Calculated properties

| compound | space group | theory | result |
|---|---|---|---|
| hexagonal PaNi2Al3 | P6/mmm | r²SCAN | calculated band-gap energy 0.00 eV |
| orthorhombic ZnMnO2 | Pna21 | r2SCAN+U | heat of formation -1.83 eV per atom |